supported Ni_5 cluster on bare RuO2(110), lowest flat-lying form
functional: DFT (PBEsol)
remark: the slab's magnetism may be an artefact
shortest Ni-Ni distance within the cluster: 2.25 Å
shortest distance to a surface O atom: 1.83 Å
net Bader charge on the cluster: 1.93 e
net Hirshfeld spin moment on the cluster: 3.8 μB
adhesion energy against the free cluster frozen in this shape (positive if bound): 10.03 eV